(111) surface of silicon with every outermost atom terminated by a single hydrogen atom, etch step (*Si)SiH2(OH) + HCl(g) → *SiH + SiH2Cl(OH)(g) (HCl breaking the last Si-Si back bond), 1.15 nm² surface cell; r2SCAN+rVV10; Si-Cl distance at the transition state (a bond that the reaction forms): 2.66 Å; Si-H distance at the transition state (a bond that the reaction forms): 1.76 Å; scissile Cl–H bond length in the transition structure: 1.78 angstrom; scissile Si–Si bond length in the transition-state geometry: 2.68 angstrom; transition-state imaginary frequency ν‡ (lower limit): 638 cm-1